## F-containing O vacancy near the interface of Al2O3 on an In-terminated InP(001) surface, 0.1 Å into the amorphous Al2O3 from interface 1, the upper cation-terminated (001) face of InP against Al2O3
r2SCAN results
remark: one site in one model; shallow levels aren't counted; includes a wider rearrangement of the stack
charge state with the lowest formation energy at every Fermi level in the InP gap: 1 e